Simulation summary

According to DFT-r2SCAN, Pb on the Ga site in Ga2Ir2La (space group I4/mmm, tetragonal) (1 of 10 replaced) has a substitutional energy of 1.68 eV.
According to DFT-r2SCAN, Cr on the Fe site in GaFe3 (space group Pm-3n, cubic) (1 of 24 replaced) (remark: doubtful) has a substitutional energy of 0.42 eV.
At the r²SCAN+SOC level, Sn on the Ge site in GeSi7 (space group P-4m2, tetragonal) (1 of 4 replaced) shows a substitutional energy of 0.62 eV.
At the r²SCAN+SOC level, Al on the Hg site (site 1 of 3) in HgCdTe2 (space group Pm, monoclinic) (1 of 6 replaced) (remark: doubtful: it includes the strain energy of another functional's geometry) shows a substitutional energy of 0.12 eV.
According to N12, Sn on the Ga site (site 2 of 4) in Al4Ga4As5Sb3 (space group P3m1, trigonal) (1 of 12 replaced) (remark: doubtful: it includes the strain energy of another functional's geometry) has a substitutional energy of 0.96 eV.
According to GAM, Sn substituting for Ge in beta-MoGe2 (space group I4/mmm) (1 in 18) (remark: doubtful: it includes the strain energy of another functional's geometry) has a substitutional energy of 0.99 eV.
At the PET-MAD-S 1.6+D3(BJ) (machine-learned potential) level, As on the Se site (site 2 of 3) in Zn4Cd2S3Se3 (space group Pmm2, orthorhombic) (1 of 6 replaced) shows a substitutional energy of 1.96 eV.
At the r²SCAN+rVV10 level, Br on the Te site (site 3 of 3) in Pt2TiSe3Te3 (space group P3m1, trigonal) (1 of 12 replaced) (remark: doubtful: it includes the strain energy of another functional's geometry) shows a substitutional energy of 0.08 eV.
According to DFT-PBEsol, Hg on the Cu site in hexagonal delafossite CuYO2 (1 of 8 replaced) has a substitutional energy of 1.82 eV.
At the DFT (LDA) level, Pb on the Ti site (14-fold site) in Ti4GeN2 (space group Cmcm, orthorhombic) (1 of 24 replaced) (remark: doubtful: it includes the strain energy of another functional's geometry) shows a substitutional energy of 4.91 eV.
At the r²SCAN+rVV10 level, Ge on the O site (site 7 of 9) in V3Ba2O9 (space group P21, monoclinic) (1 of 18 replaced) (remark: doubtful) shows a substitutional energy of 6.33 eV.
According to PET-OMat-S (machine-learned potential), Hf on the W site in WTa3 (space group P4/mmm, tetragonal) (1 of 8 replaced) has a substitutional energy of 0.51 eV.
According to DFT (LDA), Sb substituting for Se in Ba2Ag2NiO2Se2 (space group I4/mmm) (1 in 8) (remark: doubtful: it includes the strain energy of another functional's geometry) has a substitutional energy of 1.60 eV.
At the DFT-PBEsol level, Se on the P site in MoKPO5Cl (space group P4/nmm, tetragonal) (1 of 4 replaced) (remark: doubtful: two programs disagree under PBEsol) shows a substitutional energy of 5.08 eV.
At the GAM level, Ir on the Rh site in In3Rh2Hf3 (space group P-62m, hexagonal) (1 of 6 replaced) shows a substitutional energy of 0.03 eV.
According to optB88-vdW, Hf on the Zr site in Pt2IrZr (space group P4/mmm, tetragonal) (1 of 8 replaced) (remark: doubtful: it includes the strain energy of another functional's geometry) has a substitutional energy of -0.18 eV.